Computed values

crystal  space group  case  theory  remark  result
monoclinic GaAl₄P₅  Cm  C-for-P substitution (site 3 of 5), 1-in-15 replacement  DFT-PBEsol  -  cell parameter a 6.620 Å; b-axis lattice constant 3.825 Å; unit-cell parameter c 15.72 Å; mean dopant–neighbour distance over the 4 closest atoms 2.002 Å; atomic volume change ΔΩ/Ω_0 -3.418 %
monoclinic In₂Sc₃AlN₆  Cm  -  DFT-PBEsol  -  calculated band-gap energy 1.75 eV
cubic Ta₂C  Fd3̄m  (001) face, film thickness 6.6 Å  optB88-vdW  doubtful: it includes the strain energy of another functional's geometry  surface energy 2.59 J m⁻²
hcp Pd  -  (101̄0) face, film thickness 9.6 Å  DFT-PBE  -  ⟨d_NN⟩ 2.701 Å; vertical distance between the film's topmost and bottommost nuclei 7.059 Å; shortest nearest-neighbor distance 2.701 Å
monoclinic Al₂GaNb₃N₈  Pm  -  DFT-PBE  -  mean interatomic distance between gallium and its 4 nearest neighbouring atoms 1.970 Å; mean interatomic distance between aluminum and its 4 nearest neighbouring atoms 1.902 Å
cubic MoRu₂Al  Fm3̄m  (110) face, film thickness 4.3 Å  DFT-PBE  doubtful: it includes the strain energy of another functional's geometry  surface energy 2.08 J m⁻²
Ge2CSi7  P1  Al substituting for Ge (site 2 of 2), 1 in 8  DFT-PBE  -  substitution energy E_sub 0.74 eV
VNbSe4  P21/c  (001) surface, 8.6 Å film  DFT-PBEsol  -  calculated band-gap energy 0.00 eV
ZB InAs  -  Te-for-As substitution, 1-in-16 replacement  PBE+D3(BJ)  doubtful: it includes the strain energy of another functional's geometry  substitution energy E_sub 0.40 eV
tetragonal K₃NbO₈  I4̄2m  neutral K vacancy defect (12-fold site), 24-atom simulation cell, with respect to the elemental phases  DFT-PBEsol  -  defect formation enthalpy ΔH_f 3.95 eV
monoclinic InGa₂AlP₄  Pm  -  DFT-PBE  -  theoretical density 3.788 g/cm3; ⟨d_NN⟩ 2.405 Å; cell parameter a 6.881 Å; b-axis lattice constant 3.971 Å; unit-cell parameter c 6.892 Å; β (conventional cell) 109.4 degrees
gamma-CuI  -  (110) face, film thickness 4.2 Å  DFT-PBEsol  -  surface energy 0.16 J m⁻²